First-principles data

According to DFT (r2SCAN), grain-boundary diffusion of Zn in the Σ9 (114)[1-10] symmetric tilt boundary of bcc Mo (remark: this method missed its lab check) has a diffusion barrier of the Zn_MoV_Mo pair along [1-10] of 1.20 eV, a diffusion barrier of the Zn_MoV_Mo pair along [22-1] of 1.67 eV, a zinc interstitial or interstitialcy migration barrier in the [1-10] direction of 0.97 eV and a zinc interstitial or interstitialcy migration barrier in the [22-1] direction of 1.92 eV.